Calculations on Mo2S3 (Fmm2) with HSE06 yield a calculated E_gap of 0.00 eV. Measurements on B4C (R-3m) find a band gap of 2.09 eV (boron carbide, exact stoichiometry not stated; later revised value). With r2SCAN, we obtain for B4C (Cc) a calculated E_gap of 3.35 eV.